Cu$_{4}$Ge$_{2}$S$_{2}$Te$_{3}$Se (P1) by rMS-RPBEl -> density of states within about 0.4 eV of the Fermi level 0.306 states/eV per atom
TaTi$_{3}$Ge$_{2}$Si$_{6}$ (C222), neutral Ti vacancy defect (VTi) (next to 4 Ge and 6 Si), 48-atom supercell by GGA-PBEsol -> density of states within about 0.4 eV of the Fermi level 0.310 states/eV per atom
ZnNi$_{6}$Ta (P-6m2), neutral Zn antisite on the Ni site (ZnNi) (site 1 of 2), 24-atom supercell by vdW-DF-cx (remark: doubtful: the average over energy may be far from the value at the Fermi level itself, and can even change the other way) -> density of states within about 0.4 eV of the Fermi level 0.588 states/eV per atom
V$_{2}$O$_{3}$ (vanadium sesquioxide) (R-3) by HSE (remark: doubtful: it relaxed to a cell whose proportions differ from the given one's by over 8%) -> density of states within about 0.4 eV of the Fermi level 0.000 states/eV per atom, largest spin moment on one atom 1.741 μB [observed: V2O3 (monoclinic, C2/c): ordered moment 1.2 μB (for V, antiferromagnetic phase)]
Fe$_{7}$Nb$_{6}$ (R-3m) by HSE -> density of states within about 0.4 eV of the Fermi level 0.550 states/eV per atom, spin polarisation near the Fermi level 39.57 %, largest spin moment on one atom 3.098 μB
SnPt$_{6}$Ba$_{2}$Ge (C2/m), neutral Pt self-interstitial (Pt$_{i}$), 30-atom supercell by SOGGA -> density of states within about 0.4 eV of the Fermi level 0.390 states/eV per atom
Pd$_{6}$NbSc (P4/mmm), Au-for-Pd substitution (AuPd) (next to 4 Nb and 8 Pd), 1-in-24 replacement by r²SCAN+rVV10 -> density of states within about 0.4 eV of the Fermi level 0.519 states/eV per atom
Ir$_{2}$Ti (Fd-3m) by GGA-PBEsol -> density of states within about 0.4 eV of the Fermi level 1.211 states/eV per atom
CoZr$_{5}$Sb$_{3}$ (P6$_{3}$/mcm), Ti-for-Zr substitution (TiZr) (17-fold site), 1-in-20 replacement by r²SCAN+rVV10 -> density of states within about 0.4 eV of the Fermi level 0.654 states/eV per atom
AuPd$_{2}$Pt$_{9}$ (P4/mmm), neutral Pd antisite on the Pt site (PdPt) (site 2 of 4), 24-atom supercell by SCAN+rVV10 -> density of states within about 0.4 eV of the Fermi level 1.395 states/eV per atom
D019 Ir$_{3}$W by DFT-LDA -> density of states within about 0.4 eV of the Fermi level 0.568 states/eV per atom
CuO (cupric oxide) (P4$_{2}$/mmc), Br-for-O substitution (BrO), 1-in-16 replacement by MGGAC -> density of states within about 0.4 eV of the Fermi level 0.563 states/eV per atom
Al$_{3}$Fe$_{5}$ (Im-3m), Si-for-Al substitution (SiAl), 1-in-12 replacement by AM05 -> density of states within about 0.4 eV of the Fermi level 1.016 states/eV per atom, spin polarisation near the Fermi level -24.16 %, net spin moment of the cell 16.55 μB, largest spin moment on one atom 2.168 μB
Cu$_{3}$AgCa$_{2}$P$_{4}$ (P-4m2) by TASK -> density of states within about 0.4 eV of the Fermi level 0.299 states/eV per atom
Mo$_{3}$TiSe$_{3}$Te$_{5}$ (P1), neutral Ti antisite on the Mo site (TiMo) (next to 1 Se and 5 Te), 24-atom supercell by rVV10 (remark: doubtful: it relaxed to a cell whose proportions differ from the given one's by over 8%) -> density of states within about 0.4 eV of the Fermi level 0.690 states/eV per atom
ZnAgAu$_{6}$Sr$_{2}$ (C2/m) by r²SCAN -> density of states within about 0.4 eV of the Fermi level 0.344 states/eV per atom
Al$_{5}$In (P4/mmm), Zn-for-Al substitution (ZnAl) (site 1 of 3), 1-in-20 replacement by DFT-LDA (remark: doubtful: the k-mesh, or the interpolation on it, may be too coarse) -> density of states within about 0.4 eV of the Fermi level 0.388 states/eV per atom
Ca$_{4}$Sr$_{2}$Ba (P3m1), neutral Ba antisite on the Ca site (BaCa) (next to 3 Ba, 6 Ca and 3 Sr), 28-atom supercell by HISS -> density of states within about 0.4 eV of the Fermi level 1.012 states/eV per atom
ScZr3Sn2 (P-4m2), Sb substituting for Sn, 1 in 8 by r²SCAN -> density of states within about 0.4 eV of the Fermi level 0.809 states/eV per atom
Al$_{2}$Rh$_{4}$FeMn (P4/mmm), neutral Mn antisite on the Al site (MnAl) (site 2 of 2), 32-atom supercell by r²SCAN -> density of states within about 0.4 eV of the Fermi level 0.253 states/eV per atom, spin polarisation near the Fermi level 63.99 %, net spin moment of the cell 40.07 μB, largest spin moment on one atom 3.852 μB
melilite-type MgEu$_{2}$Si$_{2}$O$_{7}$ by r²SCAN -> density of states within about 0.4 eV of the Fermi level 1.276 states/eV per atom, spin polarisation near the Fermi level 99.89 %, largest spin moment on one atom 6.855 μB
Ti3Co2RuSi3 (Amm2) by GGA-PBEsol (remark: doubtful: the average over energy may be far from the value at the Fermi level itself, and can even change the other way) -> density of states within about 0.4 eV of the Fermi level 0.660 states/eV per atom
SnAuPd$_{2}$ (P4/mmm), neutral Au vacancy defect (VAu), 32-atom supercell by r²SCAN+D3(BJ) -> density of states within about 0.4 eV of the Fermi level 0.455 states/eV per atom
MoW$_{4}$ (I4/m), neutral W antisite on the Mo site (WMo), 25-atom supercell by r²SCAN -> density of states within about 0.4 eV of the Fermi level 0.469 states/eV per atom
HfNb2TiO8 (Cmm2), Bi substituting for Ti, 1 in 4 by GGA-PBEsol -> density of states within about 0.4 eV of the Fermi level 0.458 states/eV per atom, spin polarisation near the Fermi level 33.29 %, net spin moment of the cell 6.083 μB, largest spin moment on one atom 0.507 μB
Cu$_{3}$CaS$_{3}$ (R-3) by r²SCAN -> density of states within about 0.4 eV of the Fermi level 0.636 states/eV per atom
Ga$_{2}$Pt$_{3}$Sr (P6/mmm) by r²SCAN -> density of states within about 0.4 eV of the Fermi level 0.273 states/eV per atom
Al$_{2}$Au$_{8}$Mg (P-1), neutral Al vacancy defect (VAl), 33-atom supercell by GGA-PBEsol -> density of states within about 0.4 eV of the Fermi level 0.283 states/eV per atom
W$_{4}$VSi$_{10}$ (Fmmm) by HISS -> density of states within about 0.4 eV of the Fermi level 0.180 states/eV per atom
W2Ru5Co (Amm2), neutral Co vacancy, 32-atom cell by HSE -> density of states within about 0.4 eV of the Fermi level 0.591 states/eV per atom
Ag$_{7}$Au$_{2}$ (P-62m) by vdW-DF2 -> density of states within about 0.4 eV of the Fermi level 0.268 states/eV per atom
Pb$_{3}$SnZn$_{2}$Rh$_{8}$Fe$_{2}$ (I4/mmm) by BEEF-vdW -> density of states within about 0.4 eV of the Fermi level 0.631 states/eV per atom, spin polarisation near the Fermi level -51.06 %, largest spin moment on one atom 3.085 μB